{"compound": "Li", "space_group": "Cmcm, no. 63", "method": "LDA", "density of states within about 0.4 eV of the Fermi energy [states/eV per atom]": 0.463}
{"compound": "laurionite-type HPbOBr", "system": "neutral Pb-on-Br antisite, 32-atom cell", "method": "r2SCAN", "total magnetic moment per cell [Bohr magnetons]": 2.999, "maximum spin magnetic moment on a single atom [Bohr magnetons]": 0.725}
{"compound": "MoCrTi4N6", "space_group": "C2/m, no. 12", "method": "PBE", "magnetic moment [μB/atom]": 0.2}
{"compound": "NbYO4", "space_group": "P2/c, no. 13", "system": "(001) slab, 8.0 Å film", "method": "LDA", "remark": "doubtful: it includes the strain energy of another functional's geometry", "specific surface energy [J/m2]": 1.5}
{"compound": "Mo3Ag2", "space_group": "C2/m", "method": "PET-OMAD-S (machine-learned potential)", "incompressibility [GPa]": 210}
{"compound": "Al2GaInO6", "space_group": "R3, no. 146", "system": "neutral Li at an interstitial site, 40-atom cell", "method": "SCAN", "theoretical largest energy gap near the Fermi level [eV]": 3.578, "theoretical HOMO-LUMO gap [eV]": 0.000}
{"compound": "GeSnSSe", "space_group": "R3m, no. 160", "system": "(11-20) slab, 6.0 Å film", "method": "PBEsol", "E_vac − E_CBM [eV]": 4.1}
{"compound": "Sn2CaMg2S5", "space_group": "I4/mmm, no. 139", "system": "(100) slab, 8.0 Å film", "method": "PBE", "specific surface energy [J/m2]": 0.3}
{"compound": "Ga2AlIn9Se12", "space_group": "P31m, no. 157", "method": "MACE-MPA-0+D3(BJ) (machine-learned potential)", "E_f [eV/atom]": -0.5}
{"compound": "Co", "space_group": "Fm-3m, no. 225", "system": "(110) slab, 3.7 Å film", "method": "EAM (force field)", "specific surface energy [J/m2]": 2.3, "measured": "Co (Fm-3m): mean surface energy = 1.95 J/m² (solid at melting point)"}
{"compound": "NiCoBeGe", "space_group": "F-43m, no. 216", "system": "(110) slab, 5.8 Å film", "method": "PBEsol", "E_vac − EF [eV]": 5.0}
{"compound": "SiO2", "system": "thin (001)-oriented layer, about 9 Å thick, with Se for the outermost O", "method": "HSE06@PBE", "theoretical minimum direct energy gap [eV]": 3.525}
{"compound": "Li2Si", "space_group": "R-3m", "system": "(11-20) surface, 8.6 Å film", "method": "MACE-MPA-0 (machine-learned potential)", "specific surface energy [J/m2]": 0.6}
{"compound": "Ga4Se3S", "space_group": "P3m1", "system": "Hg substituting for Ga (site 2 of 4), 1 in 16", "method": "PBE+D3(BJ)", "remark": "doubtful", "substitution energy E_sub [eV]": 1.4}
{"compound": "Ti3SrBa2O9", "space_group": "P-3m1, no. 164", "method": "SevenNet-0 (machine-learned potential)", "incompressibility [GPa]": 162}
{"compound": "Ni2Co2Fe", "space_group": "C2/m, no. 12", "system": "(100) slab, 10.6 Å film", "method": "PBE", "E_vac − EF [eV]": 4.2}